Q: What does PBEsol give for Mg6S2Se3Te (P3m1)?
A: The mass per unit volume is 3.062 g/cm³, the ⟨dNN⟩ is 2.531 angstrom, the a-axis length is 4.190 angstrom, the unit-cell parameter c is 20.49 angstrom and the average of the 4 shortest interatomic distances from the Mg site is 2.568 angstrom.